Calculated properties

r2SCAN run on amorphous In-Ga-Zn-O (In:Ga:Zn = 2:1:2), nearest metal to an H on metal at an O vacancy holding one H (charge -1; with two electrons trapped on metals) (remark: such values missed their lab check; a learned potential made the glass; some sites may ionize in a larger cell; most sites are probably less stable than at charge +1) finished: absolute ⁶⁷Zn C_Q (mean of 7 sites where that metal is Zn) = 24.2 MHz, smallest absolute ⁶⁷Zn quadrupole coupling constant C_Q among 7 sites occupied by Zn = 7.8 MHz, unsigned ⁶⁷Zn QCC (C_Q), max. over 7 Zn sites = 31.6 MHz, site-to-site variation in the absolute ⁶⁷Zn quadrupole coupling constant C_Q (1σ, 7 zinc sites) = 9.4 MHz
HSE06 on r2SCAN geometries run on amorphous In-Zn-O with In:Zn = 1:3, metal with a share of the trapped electrons at an O vacancy holding one H (charge -1; with two electrons trapped on metals) (remark: such values missed their lab check; a learned potential made the glass; most sites may ionize in a larger cell; some sites aren't minima in HSE06; some sites include a lasting rearrangement of the glass; most sites are probably less stable than at charge +1) finished: absolute ⁶⁷Zn C_Q (mean of 25 sites where that metal is Zn) = 27.9 MHz, smallest absolute ⁶⁷Zn quadrupole coupling constant C_Q among 25 sites occupied by Zn = 12.1 MHz, unsigned ⁶⁷Zn QCC (C_Q), max. over 25 Zn sites = 45.7 MHz, site-to-site variation in the absolute ⁶⁷Zn quadrupole coupling constant C_Q (1σ, 25 zinc sites) = 10.6 MHz, mean magnitude of the nuclear quadrupole coupling constant C_Q of ⁶⁷Zn over the 7 sites bonded to 2 O = 41.5 MHz, size of the quadrupole coupling C_Q of ⁶⁷Zn, mean over the 3 sites where it's bonded to 2 O and 1 H = 23.9 MHz